Calculations on Hf1 Ra1 S3 in No. 62 with r2SCAN yield a clamped-ion permittivity ε_∞ computed with the r2SCAN functional of 6.22.